When an O atom (neighbours Ga at 1.83 Å (which has 4 O), Zn at 1.96 Å (4 O), In at 2.13 Å (6 O)) in InGaZnO$_4$ quenched into the amorphous state at 270 K ps⁻¹ (sample 1, generated by quenching, no defect introduced) is calculated with r²SCAN (remark: not checked against measurements; a learned potential made the glass), the initial-state O 1s binding energy relative to the average for oxygen in the defect-free film is -0.09 eV.